Calculated properties

short-circuited Mo(110)/wurtzite Al0.67Sc0.33N(0001)/Mo(110) capacitor, 8 cation planes thick, ordered alloy with zigzag chains of the rarer cation, bcc Mo strained to fit the film, abrupt single-domain model, with Ru in place of the metal of the electrode's first plane at its top interface, polarized toward the top interface, at the interface that the polarization points away from
functional: r2SCAN+rVV10
remark: not checked against measurements; an electrode reconstructed
d_int (last cation plane of the film to first plane of the electrode): 2.55 angstrom
buckling of the first electrode layer: 0.29 angstrom
Bader charge per unit area of the electrode half nearer the interface: 3.37 e/nm²
average net Bader charge of the outermost N in the film: -2.01 e
greatest out-of-plane protrusion of the film's N atoms past its interfacial cation layer: 0.87 angstrom